Calculated properties

DFT-r2SCAN predicts that SrPd2As2 (P4/mmm) has an E_form of -0.82 eV atom⁻¹.

DFT-r2SCAN gives orthorhombic Co5Rh (Amm2) an E_form of 0.04 eV atom⁻¹.

r2SCAN+rVV10 predicts that monoclinic AgS4Te2 (C2/m) has an E_form of 0.09 eV atom⁻¹.

DFT-r2SCAN predicts that cubic CuGaRuSc (F-43m) has an E_form of -0.39 eV atom⁻¹.

DFT-r2SCAN gives orthorhombic BaCuGeSi2Sr (Fmmm) an E_form of -0.55 eV atom⁻¹.

DFT-r2SCAN gives Hf2AgAu3 (P4mm) an E_form of -0.46 eV atom⁻¹.

DFT-r2SCAN predicts that orthorhombic AsGd3Se2 (Immm) has an E_form of -1.99 eV atom⁻¹.

DFT-r2SCAN gives Mo5SiP2 (Immm) an E_form of -0.40 eV atom⁻¹.

DFT-r2SCAN predicts that tetragonal Mo5Nb2Ta (I4/mmm) has an E_form of -0.13 eV atom⁻¹.

DFT-r2SCAN gives tetragonal LiO10Pa4 (I4/m) an E_form of -3.74 eV atom⁻¹.

DFT-r2SCAN predicts that tetragonal Al4Au3La2Mg (P-4m2) has an E_form of -0.73 eV atom⁻¹.

DFT-r2SCAN gives orthorhombic ScZn3 (Pnma) an E_form of -0.36 eV atom⁻¹.

DFT-r2SCAN gives Ba3SrIn2 (Pmc21) an E_form of -0.42 eV atom⁻¹.

DFT-r2SCAN gives trigonal CHf4Mg2N (P-3m1) an E_form of -0.73 eV atom⁻¹.

DFT-r2SCAN predicts that tetragonal Co2GeLa5 (I4/mcm) has an E_form of -0.25 eV atom⁻¹.

DFT-r2SCAN gives tetragonal Al7SiSr2 (P-4m2) an E_form of -0.23 eV atom⁻¹.